Computed values

crystal & space group & functional & remark & total magnetic moment per atom [Bohr magnetons per atom] \\
\hline
Yb2CdS4 & Fd-3m & AM05 & - & 0.16 \\
Cr3Ir & Pm-3n & LAK & in its own antiferromagnetic order & 0.00 \\